W (Im-3m) was studied in r²SCAN, where its ρ equals 19.19 g/cm^3, its E_compound − E_competing phases equals -1 meV/atom, its atomization energy per atom equals 7.97 eV per atom and its Fermi-level density of states equals 0.38 per eV per atom. In the lab, it shows a density of 19.3 g/cm³ (cubic) and a cohesive energy of 8.8 eV per atom (sublimation energy).

Within r²SCAN, LiSmS2 (R-3m, No. 166) is found to have a formation energy from the elements of -2.1 eV per atom.

Within DD-r²SCANH, Mg3Sc2Si3O12 (Ia-3d) is found to have an excess of the smallest direct bandgap over the fundamental bandgap at the DD-r2SCANH level of 0.00 eV.

Within r²SCANh, BaHgO2 (P63/mmc, No. 194) is found to have a magnetization M of 0.0 μB/atom.

LiV3O4 (I4/mmm, No. 139) was studied in HSE, where its volume equals 9 Å³ per atom.

Within r²SCAN, ThSi2 (I41/amd) is found to have a bulk elastic modulus of 111 GPa.

Within r²SCAN, Mg2TcH7 (C2/c, No. 15) is found to have a formation energy from the elements of -0.3 eV per atom.

Within r²SCAN, CdTi2S4 (Fd-3m, No. 227) is found to have a site magnetic moment (max.) of 0.79 μ_B, a volume magnetization μ_0M of 0.16 T, an unsigned degree of spin polarisation at E_F of 100 % and a magnetic energy difference ΔE = E_other − E_FM (lowest-energy other order) of 20 meV per magnetic atom.

Within r²SCAN+U, FeO (I-4m2, No. 119) is found to have a ρ of 4.83 g/cm^3 and an E_compound − E_competing phases of 79 meV/atom. Experiment gives FeO (wüstite, Fm-3m) a density of 5.7 g/cm³.

Rb3AgCl2 (P-62m, No. 189) was studied in GGA-PBE, where its ρ equals 2.94 g/cm^3, its E_compound − E_competing phases equals 67 meV/atom and its atomization energy per atom equals 2.54 eV per atom.

Within r²SCAN, MgCoGe (Pnma, No. 62) is found to have a ρ of 5.91 g/cm^3, an E_compound − E_competing phases of 22 meV/atom, an atomization energy per atom of 3.63 eV per atom and a Fermi-level density of states of 0.58 per eV per atom.

Na2Ba2Ir2O9 (C2/c) was studied in r²SCAN, where its ρ equals 7.06 g/cm^3, its E_compound − E_competing phases equals 15 meV/atom and its atomization energy per atom equals 4.76 eV per atom.

Na2FeScO4 (P2/m, No. 10) was studied in HSE, where its calculated lowest direct bandgap equals 3.74 eV.

Mg2HfTiO6 (R3) was studied in r²SCAN, where its magnetization M equals 0.0 μB/atom.

Ca3YBN4 (C2/m, No. 12) was studied in r²SCAN, where its formation energy from the elements equals -1.4 eV per atom.

Within r²SCAN, GdPt4In (F-43m, No. 216) is found to have a ρ of 15.89 g/cm^3, an E_compound − E_competing phases of 2 meV/atom, an atomization energy per atom of 5.72 eV per atom and a Fermi-level density of states of 0.55 per eV per atom.

Within r²SCAN+rVV10, Rb2SnTeO6 (P-31c, No. 163) is found to have a magnetization M of 0.0 μB/atom.

Within r²SCAN+rVV10, SrBi2Te4 (R-3m, No. 166) is found to have a formation energy from the elements of -0.7 eV per atom.

Within r²SCAN+U, Sr3Fe2O5 (Immm, No. 71) is found to have a volume of 15 Å³ per atom.

Within HSE, NbSeBr3 (P2/c, No. 13) is found to have a calculated band gap of 1.7 eV.

Within GGA-PBE, BaCd2P2 (Pnnm, No. 58) is found to have a ρ of 4.91 g/cm^3, an E_compound − E_competing phases of 117 meV/atom and an atomization energy per atom of 2.58 eV per atom.

Within r²SCAN+U+rVV10, FeRe2O8 (C2/m, No. 12) (remark: the magnetic order is undecided) is found to have a site magnetic moment (max.) of 3.47 μ_B, a volume magnetization μ_0M of 0.29 T and a magnetic energy difference ΔE = E_other − E_FM (lowest-energy other order) of 0.0 meV per magnetic atom.

Eu2NF2 (P-3m1, No. 164) was studied in GGA-PBE, where its ρ equals 7.31 g/cm^3, its E_compound − E_competing phases equals 13 meV/atom, its atomization energy per atom equals 4.92 eV per atom and its Fermi-level density of states equals 1.50 per eV per atom.

Within GGA-PBE, MgIn2Ga (P4/nmm, No. 129) is found to have a ρ of 5.68 g/cm^3, an E_compound − E_competing phases of 28 meV/atom, an atomization energy per atom of 2.23 eV per atom and a Fermi-level density of states of 0.43 per eV per atom.